r²SCAN predicts that a Zn atom (neighbours O at 1.90, 1.98 and 2.06 Å; H at 1.62 Å; nearest metal Zn at 2.77 Å; 1.62 Å from the defect) at an O vacancy holding two H (charge 0; as two H on metals; the missing O was bonded to 2 In and 2 Zn; nearest metals In at 1.9 Å, In at 2.2 Å, Zn at 2.3 Å, Zn at 2.3 Å and Ga at 3.4 Å) in low-density a-InGaZnO₄ (ρ = 5.24 g/cm³) (remark: not checked against measurements; a learned potential made the glass; with the core hole its sign may differ) has an initial-state Zn 1s core-level binding energy shift relative to the Zn average in the defect-free film of 0.33 eV and an initial-state ΔBE(Zn 1s) vs. the same atom without the defect of 0.40 eV.